crystal, symmetry, theory, G-modulus [GPa], modulus of elasticity [GPa]
(NH4)2C2O4·H2O, P21212, DFT (r2SCAN), 12, 32
Th₃As₄, Pnma, r2SCAN+rVV10, 41, 106
Ga10Si2O19, Cmc21, DFT (r2SCAN), 60, 156
LiNi₂Ga₃, P4/mmm, DFT (r2SCAN), 43, 114
CaY₂HfTe₆, C2/m, DFT (r2SCAN), 15, 36
cubic ZrP, -, r2SCAN+rVV10, 85, 214
ordered Hf₀.₂₅Ti₀.₇₅N, P6₃/mmc, DFT (r2SCAN), 189, 465
MnGa, Pnma, DFT (r2SCAN), 52, 129
Cs₂Rh₂Cu₄P₅, I4/mmm, DFT (PBEsol), 36, 89
Ni₃Ga₂Al, P1, DFT (r2SCAN), 77, 200
Zn₂Sn₃Sb₂O₁₃, P-1, DFT (r2SCAN), 69, 180
AcPdIn, Pnma, DFT (r2SCAN), 24, 65
VNiPt₂, P4/mmm, DFT (r2SCAN), 113, 291
Ac₄CdP₄Te, P3m1, DFT (r2SCAN), 25, 67
LaSiO₃, P2₁/c, DFT (r2SCAN), 50, 131
MgRhIn, F-43m, DFT (PBEsol), 24, 67
KNd₂Co₂Si₂, I4/mmm, r2SCAN+rVV10, 18, 43
Hf₁₁Sn₂N₁₀, P-6m2, DFT (r2SCAN), 115, 289
MoSn16Ge15Si31As, P1, DFT (r2SCAN), 45, 112
KCuS, Pnma, DFT (r2SCAN), 5, 13
Ti₃Ag₄C₂, P-3m1, DFT (r2SCAN), 61, 158
Ti₁₃Nb₃As₁₂, R3, DFT (r2SCAN), 75, 192
BaCu₄Se₃, P4/mmm, DFT (r2SCAN), 19, 52
Li₃PtCu₅Sn₃, Cmc2₁, DFT (r2SCAN), 48, 123